Simulation summary

At the RPBE//r2SCAN+rVV10 level, the reaction C5H14NSi* → CH2* + C4H12NSi* at a full inhibitor layer of (dimethylamino)trimethylsilane (bound by SiMe3(NMe2) → SiC5H14N* + ½ H2; 2.0 per nm²) on bare Cu(100) surface (1.01 nm² cell) (remark: r2SCAN+rVV10 missed its lab check on layers' densities and losses; an unconfirmed saddle) shows an Ea of 1.18 eV. According to rev-vdW-DF2//r2SCAN+rVV10, the reaction Ge2H6 → Ge2H5* + H* (with the H going to the surface's O) on amorphous HfO2 film surface with an areal OH density of 6.7/nm² (1.19 nm² cell) (remark: r2SCAN+rVV10 missed its lab check on barriers; one patch of a glass that a learned potential made; other bonds change too) has a barrier height measured from the adsorbed state of 0.64 eV and a transition-state energy relative to the separated reactants of 0.14 eV. At the r2SCAN+rVV10 level, the reaction Ru(chd)(CO)2* + H2 → Ru(chd)(CO)2(H2) (which leaves the surface) on TiN(111), with a full layer of O in the places of the next N, and H on one O in three, carrying the product of Ru(chd)(CO)3 → Ru(chd)(CO)2* + CO (0.93 nm² cell) (remark: not checked against measurements) shows a barrier height measured from the adsorbed state of 0.57 eV, a transition-state energy relative to the separated reactants of 0.45 eV, an energy of the adsorbed products relative to the separated reactants of -0.15 eV, an overall reaction energy, separated reactants to separated products of 0.65 eV and an energy cost of desorbing the volatile by-product of 0.80 eV. At the r2SCAN+rVV10 level, the reaction N-H* + Mn(EtCp)2 → N-Mn(EtCp)* + EtCpH (Mn(EtCp)2 = bis(ethylcyclopentadienyl)manganese) on amorphous Si3N4 with 4.3 NH2 and 4.3 NH per nm² (1.16 nm² cell) (remark: this method missed its lab check on barriers; crowded by its periodic images; includes a change of spin, on which the methods differ by about 1 eV; its edge-sharing tetrahedra may be unusually reactive; one patch of a glass that a learned potential made; the slab has a lower form) shows a barrier height measured from the adsorbed state of 0.90 eV. At the r2SCAN+rVV10 level, the reaction Ru(cymene)(chd) → Ru(chd)* + cymene* (Ru(cymene)(chd) = (1,3-cyclohexadiene)(p-cymene)ruthenium) on bare Mo(110) (1.12 nm² cell) (remark: this method missed its lab check on barriers; a higher saddle may lie on the way; crowded by its periodic images; the adsorbed molecule has a nearly broken bond) shows a barrier height measured from the adsorbed state of 2.71 eV. According to optB88-vdW//r2SCAN+rVV10, the reaction RuCp2 → Ru(C5H5)* + C5H5* (opening one of the surface's Si-O bonds; RuCp2 = bis(cyclopentadienyl)ruthenium) on α-cristobalite SiO2(101) with 4.9 Cl per nm² (1.63 nm² cell) (remark: r2SCAN+rVV10 missed its lab check on barriers; other bonds change too) has a barrier height measured from the adsorbed state of 5.69 eV and a transition-state energy relative to the separated reactants of 5.07 eV. According to optB88-vdW//r2SCAN+rVV10, the reaction MeSO3H → CH3O3S* + H* (by C-H scission; MeSO3H = methanesulfonic acid) on bare Ru(0001) surface (1.01 nm² cell) (remark: r2SCAN+rVV10 missed its lab check on barriers; a lower, reacted state exists) has a barrier height measured from the adsorbed state of 0.72 eV. According to HSE06-D3(BJ)//r2SCAN+rVV10, the reaction HfCp(NMe2)3 → Hf(C5H5)(NMe2)2* + NMe2* (HfCp(NMe2)3 = (cyclopentadienyl)tris(dimethylamido)hafnium) on wz-CoO(0001) with 5.7 bridging OH nm⁻², as a model of the native oxide on cobalt (1.40 nm² cell) (remark: r2SCAN+rVV10 missed its lab check on barriers; a lower path may exist; includes a rearrangement of the surface) has a barrier height measured from the adsorbed state of 0.53 eV. At the r2SCAN+rVV10 level, the reaction [C4H9S]* + MoCl5 → Cl* + [C4H9S]MoCl4 at a full inhibitor layer of butanethiol (bound by BuSH + OH* → C4H9S* + H2O; 3.8 per nm²), less one molecule per cell, on disordered RuO2 layer on Ru(0001), with 3.8 OH per nm² (a model of ruthenium's native oxide) (1.57 nm² cell) (remark: not checked against measurements; from a constrained structure, not a true saddle; one patch of a glass that a learned potential made; the adsorbed precursor is ionized, so this holds only at about one per cell; the reference layer relaxed to a lower form) shows a barrier height measured from the adsorbed state of 0.22 eV. At the optB88-vdW//r2SCAN+rVV10 level, the reaction MoO2Cl2 → MoOCl2* + O* on W(110) + (2×1)-O(3-fold hollow) at θ = 1/2 (1.13 nm² cell) (remark: r2SCAN+rVV10 missed its lab check on barriers; a bond of the adsorbed molecule is much longer than in the gas; a higher saddle may lie on the way; a structure isn't fully relaxed; the path was followed in a higher electronic state) shows a barrier height measured from the adsorbed state of 0.17 eV. According to optB88-vdW//r2SCAN+rVV10, the reaction C4H10O3P* + H2 → BuPO3H2 + H* at a full inhibitor layer of butylphosphonic acid (bound by BuPO3H2 + H* → PC4H10O3* + H2; 5.1 per nm²) on Si(100)-(2×1), with one H on each dimer atom (1.18 nm² cell) (remark: r2SCAN+rVV10 missed its lab check on layers' densities and losses; from a constrained structure, not a true saddle) has a barrier height measured from the adsorbed state of 2.70 eV and a transition-state energy relative to the separated reactants of 2.61 eV. At the r2SCAN+rVV10 level, the reaction MoOCl3* + H2 → MoHCl3(OH)* on hydroxylated monoclinic ZrO2(-111), with 4.5 bridging OH per nm², carrying the product of O-H* + MoOCl4 → O-MoOCl3* + HCl (1.33 nm² cell) (remark: not checked against measurements) shows a barrier height measured from the adsorbed state of 2.04 eV, a transition-state energy relative to the separated reactants of 1.86 eV and an energy of the adsorbed products relative to the separated reactants of 0.67 eV. At the optB88-vdW//r2SCAN+rVV10 level, the reaction Mo(NtBu)2(NMe2)2 → C12H29MoN4* + H* (by C-H scission; Mo(NtBu)2(NMe2)2 = bis(tert-butylimido)bis(dimethylamido)molybdenum) on bare Co(0001) surface (1.47 nm² cell) (remark: r2SCAN+rVV10 missed its lab check on barriers) shows a barrier height measured from the adsorbed state of 0.65 eV and a transition-state energy relative to the separated reactants of -1.69 eV. At the rev-vdW-DF2//r2SCAN+rVV10 level, the reaction Ru(EtCp)* + H2 → RuH(EtCp)* + H* (with that H on an atom that held the fragment) on Cu2O(100) with 5.6 bridging OH per nm² (a model of copper's native oxide), carrying the product of O-H* + Ru(EtCp)(dmpd) → O-Ru(EtCp)* + Hdmpd (1.43 nm² cell) (remark: not checked against measurements; the precursor's own reaction is doubtful) shows a barrier height measured from the adsorbed state of 1.00 eV, a transition-state energy relative to the separated reactants of 0.91 eV and a ΔE_rxn (separated reactants → adsorbed products, surface annealed) of -0.05 eV. According to HSE06-D3(BJ)//r2SCAN+rVV10, the reaction MoH2(C5H5)* + H2 → MoH3(C5H5)* + H* (with that H on an atom that held the fragment) on amorphous WO3 with 4.1 OH per nm² (a model of tungsten's native oxide), carrying the product of O-H* + MoCp2H2 → O-MoH2(C5H5)* + CpH (1.46 nm² cell) (remark: not checked against measurements; a higher saddle may lie on the way; an unconfirmed saddle; its electronic state is in doubt; one patch of a glass that a learned potential made) has a barrier height measured from the adsorbed state of 0.80 eV and a transition-state energy relative to the separated reactants of 0.66 eV. At the optB88-vdW//r2SCAN+rVV10 level, the reaction [C6H5N]H* + Ru(EtCp)2 → [C6H5N]Ru(EtCp)* + EtCpH (Ru(EtCp)2 = bis(ethylcyclopentadienyl)ruthenium) at a full inhibitor layer of aniline (bound by aniline → C6H6N* + H*; 2.7 per nm²), less one molecule per cell, on bare amorphous Al2O3 surface (1.11 nm² cell) (remark: not checked against measurements; crowded by its periodic images; one patch of a glass that a learned potential made) shows a barrier height measured from the adsorbed state of 3.75 eV. At the HSE06-D3(BJ)//r2SCAN+rVV10 level, the reaction Si-H* + Hf(OtBu)4 → Si-Hf(OtBu)3* + tBuOH (Hf(OtBu)4 = tetrakis(tert-butoxo)hafnium) on hydrogen-terminated 4H-SiC(0001) surface with one H bonded to each topmost Si (1.56 nm² cell) (remark: r2SCAN+rVV10 missed its lab check on barriers; from a constrained structure, not a true saddle; on the hexagonally stacked one of this polytype's two terraces) shows a barrier height measured from the adsorbed state of 2.16 eV and a transition-state energy relative to the separated reactants of 1.25 eV. According to rev-vdW-DF2//r2SCAN+rVV10, the reaction Si-H* + Si3H8 → Si-SiH(SiH3)2* + H2 on Si0.5Ge0.5(100)-(2×1), with one H on each dimer atom (1.22 nm² cell) (remark: r2SCAN+rVV10 missed its lab check on barriers; one random arrangement of the alloy) has a barrier height measured from the adsorbed state of 1.90 eV and a transition-state energy relative to the separated reactants of 1.45 eV. At the rev-vdW-DF2//r2SCAN+rVV10 level, the reaction RuCp2 → Ru(C5H5)* + C5H5* (RuCp2 = bis(cyclopentadienyl)ruthenium) on amorphous InGaZnO4 with 6.9 OH per nm² (1.16 nm² cell) (remark: r2SCAN+rVV10 missed its lab check on barriers; one patch of a glass that a learned potential made; other bonds change too; the saddle may be that of another motion; the slab has a lower form) shows a barrier height measured from the adsorbed state of 2.65 eV and a transition-state energy relative to the separated reactants of 1.80 eV. According to r2SCAN+rVV10, the reaction N-H* + RuCp2 → N-Ru(C5H5)* + CpH (RuCp2 = bis(cyclopentadienyl)ruthenium) on amorphous Si2N2O surface terminated with 1.7 NH2, 3.4 OH and 3.4 NH groups per nm² (1.18 nm² cell) (remark: this method missed its lab check on barriers; its edge-sharing tetrahedra may be unusually reactive; one patch of a glass that a learned potential made; the slab has a lower form) has a barrier height measured from the adsorbed state of 2.40 eV and a transition-state energy relative to the separated reactants of 1.59 eV. According to HSE06-D3(BJ)//r2SCAN+rVV10, the reaction Ru(tmm)(CO)3 → Ru(tmm)(CO)2* + CO (Ru(tmm)(CO)3 = tricarbonyl(trimethylenemethane)ruthenium) at a full inhibitor layer of pyridine (bound by pyridine → C5H4N* + H*; 2.0 per nm²) on amorphous MoO3 with 4.1 OH/nm² (model of the native oxide on Mo) (1.46 nm² cell) (remark: not checked against measurements; a structure isn't fully relaxed; its electronic state is in doubt; one patch of a glass that a learned potential made) has a barrier height measured from the adsorbed state of 1.85 eV. At the r2SCAN+rVV10 level, the reaction HfCl4 → HfCl3* + Cl* at a full inhibitor layer of bis(dimethylamino)dimethylsilane (bound by SiMe2(NMe2)2 → SiC4H12N* + C2H6N*; 1.3 per nm²) on bare cubic-phase TaN(100) with a distortion (1.54 nm² cell) (remark: not checked against measurements; its electronic state is in doubt; the ideal slab's distortion is peculiar to this cell) shows a barrier height measured from the adsorbed state of 0.91 eV and an energy of the adsorbed products relative to the separated reactants of -1.36 eV.